Computed values

Formula, Case, Functional, Remark, Shift on doping of the fourth-lowest level into which the valence band edge splits [eV], Spectral weight of the fourth-lowest level into which the valence band edge splits [%]
"1.56 at.% O-substituted Ge (Fd-3m, impurity density 6.8×10²⁰ cm⁻³)", "periodic array of neutral dopants, at the undoped r2SCAN lattice, site symmetry mm2, no spin-orbit coupling, conduction band edge taken at L", r2SCAN, "not checked against measurements; another form is close in energy, and other methods may prefer it; its carriers are neither clearly free nor bound; the valence band edge is ill-defined", 0.377, 18